DFT results

DD-r²SCAN predicts that a vacancy of O next to interstitial H in HfZrO4 (Pc) (on the O site with 1 Hf + 2 Zr neighbours at a mean 2.11 Å, net spin 0 μB at charge +1 and 1 μB at charge 0) (remark: one charge is never the lowest (negative U); such values missed their lab check) has a vertical emission energy if radiative (electron capture at charge +1) of 0.16 eV and a vertical photoionization energy (electron release from charge 0) of 1.96 eV.
HSE06 predicts that silicon at the hafnium position adjacent to interstitial hydrogen (Si_Hf–H_i) in baddeleyite-type hafnium dioxide (net spin 0 μB at charge +1 and 1 μB at charge 0) (remark: one charge is never the lowest (negative U); the host also self-traps holes; such energies were too low in their lab check) has a vertical emission energy if radiative (hole capture at charge 0) of 1.60 eV.
HISS predicts that antimony on a lattice site adjacent to interstitial carbon (Sb_Si–C_i) in diamond cubic elemental silicon (net spin 0 μB at charge +1 and 1 μB at charge 0) (remark: such values missed their lab check) has a vertical emission energy if radiative (electron capture at charge +1) of 0.43 eV, a vertical photoionization energy (electron release from charge 0) of 0.74 eV, a vertical emission energy if radiative (hole capture at charge 0) of 0.68 eV and a vertical photoionization energy (hole release from charge +1) of 1.00 eV.
DD-r²SCAN gives magnesium at the silicon position adjacent to a silicon vacancy defect (MgSi–VSi) in 4H-carborundum (on the quasi-cubic site of Si and the quasi-cubic site of Si, net spin 0 μB at charge 0 and 1 μB at charge -1, in a metastable form at charge -1) (remark: the same atoms are lower as another defect; the spin is unsure; may be a broken-symmetry spin state; such values missed their lab check) a vertical emission energy if radiative (electron capture at charge 0) of 1.27 eV, a vertical photoionization energy (electron release from charge -1) of 2.10 eV, a vertical emission energy if radiative (hole capture at charge -1) of 1.40 eV and a vertical photoionization energy (hole release from charge 0) of 2.23 eV.